r2SCAN on r2SCAN+rVV10 geometries predicts that an In atom (bonded to 2 C, and to F of the surface) of intact adsorbed InMe3 on AlN(0001) with a 3:4 ratio of adsorbed F to top-layer Al (surface concentration Γ = 1.00 nm⁻²) (remark: the slab has an unscreened polarization field; partly dissociated, with a bond stretched by over 18%; at best metastable, as a reacted form is lower; a bond of the surface opens) has a Bader charge of In (ground state) of 1.39 e, a Bader charge of In (with the core hole, counting its charge) of 1.78 e and an adsorbate's gain of Bader electrons with the core hole (which overstates the charge transfer) of 0.17. ωB97M-V/SMD//B3LYP-D4 with no outer waters and a literature proton hydration energy gives the protolytic equilibrium [Sn(C2H6O7P2)(H2O)3] ⇌ H⁺ + [Sn(C2H6O7P2)(OH)(H2O)]⁻ + H2O in aqueous medium (ligand, in any protonation state: 1-hydroxyethane-1,1-diphosphonate) (remark: this method missed its lab check; the method's mean absolute error on like measurements is 4.1 log units) a pKa at 25 °C of -0.6 and a standard Gibbs energy of reaction at 25 °C of -3.2 kJ/mol. r2SCAN+rVV10 predicts that the reaction B(C2H5)3(g) → B(C2H5)2* + C2H5* (dissociative adsorption; B(C2H5)2 goes to the Ga adatom and C2H5 to the Ga rest atom) at an adatom and the nearest rest atom (bare Ga and bare Ga) on clean GaN(0001) surface with gallium adatoms in a (2×2) arrangement (cell cross-section 1.05 nm² parallel to the surface) has a B-Ga distance at the transition state (a bond that the reaction forms) of 2.25 Å, a C-Ga distance at the transition state (a bond that the reaction forms) of 2.13 Å, a B-C distance at the transition state (a bond that the reaction breaks) of 2.00 Å and a lower bound on the transition state's imaginary frequency of 502 cm-1. r2SCAN on HSE06 geometries gives La on Hf's site next to W on Hf's site in HfZrO4 [Pc] (polar orthorhombic phase, Hf and Zr in alternate (001) planes, charge -2, spin 3/2, about C1 symmetry, nucleus: La with 8 O at 2.23 to 3.00 Å, part of the defect, 3.44 Å from the atom with the most spin) (remark: hardly checked against measurements for such a metal; the isotropic part lacks core polarization) an isotropic ¹³⁹La hyperfine coupling a of -1.26 MHz and an axial ¹³⁹La hyperfine coupling b (A∥ = a + 2b) of -0.15 MHz. PBEsol predicts that the band of the C-C stretch of CH bonded to two C and Ru (the highest in wavenumber of 5 such; 2 modes per cell) at the reacting site after the step RuCp2 → Ru(C5H5)* + C5H5* on clean Ru(0001) (cell covering 1.0 square nanometres) (remark: such values missed their lab check in r2SCAN+rVV10; the product may have lower forms) has a harmonic wavenumber (intensity-weighted mean) of 1352 cm-1. HSE06 ΔSCF on r2SCAN+rVV10 geometries gives a surface O atom (bonded to Si; 2.8 Å below the adsorbate-free surface's top heavy atom) beside adsorbed atomic F on α-cristobalite SiO2(101) with 4.9 single silanols per nm² (coverage 0.61 per nm²) (remark: its lab check passed, but had no case like this; at best metastable, as a reacted form is lower; a bond of the surface opens; less sure, as electrons probably drifted into a level that the hole pulls down; about the mean of a spin-split line) a core-level O 1s binding energy (from the vacuum level of the adsorbate-free surface, calibrated to one measured line) of 537.30 eV and a core-level O 1s binding-energy shift (relative to the substrate's own line) of -0.65 eV. rev-vdW-DF2 predicts that migration of the Cl atom from a deeper site toward the Si-terminated (011) surface of IrSi (axes b < a < c, 1.3 Cl atoms/nm², from its most stable site 2.15 to 4.3 Å deep to that up to 2.15 Å deep) (remark: not checked against measurements; a whole plane shifted sideways, so it may depend on the slab's size; metastable, as a structure with a displaced host atom lies lower; the saddle leads to a state with a displaced host atom; not the effective barrier, as the route passes a lower minimum that would trap the atom) has an energy of the saddle point relative to the starting site (without zero-point energy) of 1.12 eV. r2SCAN-D4/SMD//B3LYP-D4 with no outer waters gives [Ir(H2O)6]³⁺ + CH2N5⁻ ⇌ [Ir(CH3N5)(OH)(H2O)4]²⁺ + H2O in water (ligand, in any protonation state: 5-aminotetrazolate) (remark: the same calculation in ωB97M-V/SMD missed its lab check; the method's mean absolute error on like measurements is 10.1 log units) a log10 of the binding constant at 25 °C of 24.9. harmonic transition-state theory on optB88-vdW//rev-vdW-DF2 gives the reaction chd* → cyclo[CH2CHCHCHCHCH]* + H* on Rh(111) precovered with 11.9 H per nm² (1.01 nm² cell, chd: 1,3-cyclohexadiene) (remark: the same calculation in rev-vdW-DF2 missed its lab check on clean surfaces' barriers; may be too fast, as any rise to the separated fragments isn't counted) a log10 of the forward rate constant in s⁻¹ (200 °C) of 7.6, a log10 of the forward rate constant in s⁻¹ (300 °C) of 8.5 and a log10 of the forward rate constant in s⁻¹ (400 °C) of 9.1. HSE06 on r2SCAN geometries gives an In atom (bonded to 6 O at 2.10 to 2.42 Å) in a-InGaO (In:Ga = 2:1) (quenched structure 5, no defects) (remark: such values missed their lab check, which had only other elements; a learned potential made the glass) a quadrupole coupling C_Q of ¹¹⁵In of 201 MHz. binary-encounter-Bethe (BEB) theory on G0W0 levels//ωB97X-D3(BJ) gives gaseous BH(OEt) (name: ethoxohydridoboron) (remark: not checked against measurements) an electron-impact ionization rate coefficient (Maxwellian electrons, kT = 2 eV) of 3e-16 m³/s, an electron-impact ionization rate coefficient (Maxwellian electrons, kT = 3 eV) of 2e-15 m³/s, an electron-impact ionization rate coefficient (Maxwellian electrons, kT = 5 eV) of 1.2e-14 m³/s and an electron-impact ionization rate coefficient (Maxwellian electrons, kT = 10 eV) of 6.4e-14 m³/s. PBEsol gives H diffusion along the Σ3 (110) twist grain boundary in bcc Mo (remark: the same calculation in r2SCAN missed its lab check) a segregation energy from its most stable site in bulk Mo (negative if bound) of -0.58 eV.